Simulation summary

1. OH-terminated amorphous Al₂O₃ (7.2 OH nm⁻²), Mo(CO)6 adsorbed on a full inhibitor layer of octylphosphonic acid (bound by OctPO3H2 → OctPO3H2*; 4.5 per nm²), slab cell with a surface area of 1.11 nm²: r²SCAN+rVV10 (remark: one patch of a glass that a learned potential made; the reference layer relaxed to a lower form; the slab has a lower form) shortest distance from the molecule's O to an inhibitor's H 2.50 Å, height of the precursor's Mo above the undisturbed layer's top heavy atom 1.5 Å, net Bader charge of the adsorbed molecule -0.03 e
2. bare (111) face of platinum, MoO2Cl2 adsorbed on a full inhibitor layer of butanal (bound by butanal → C4H7O* + ½ H2; 5.4 per nm²), slab cell with a surface area of 1.67 nm²: r²SCAN+rVV10 (remark: the reference layer relaxed to a lower form) shortest distance from the molecule's O to an inhibitor's H 2.49 Å, height of the precursor's Mo above the undisturbed layer's top heavy atom 2.4 Å, net Bader charge of the adsorbed molecule -0.18 e
3. bare (111) face of copper, dicarbonyl(cyclopentadienyl)cobalt adsorbed on a full inhibitor layer of butanethiol (bound by BuSH → C4H9S* + ½ H2; 6.1 per nm²), less one molecule per cell,, slab cell with a surface area of 1.48 nm²: r²SCAN+rVV10 shortest distance from the molecule's O to an inhibitor's H 2.57 Å, height of the precursor's Co above the undisturbed layer's top heavy atom 1.6 Å, net Bader charge of the adsorbed molecule 0.00 e
4. bare (110) face of molybdenum, dicarbonyl(methylcyclopentadienyl)(nitrosyl)molybdenum adsorbed on a full inhibitor layer of aniline (bound by aniline → C6H6N* + ½ H2; 2.6 per nm²), slab cell with a surface area of 1.54 nm²: r²SCAN+rVV10 shortest distance from the molecule's O to an inhibitor's H 2.22 Å, height of the precursor's Mo above the undisturbed layer's top heavy atom 3.7 Å, net Bader charge of the adsorbed molecule -0.03 e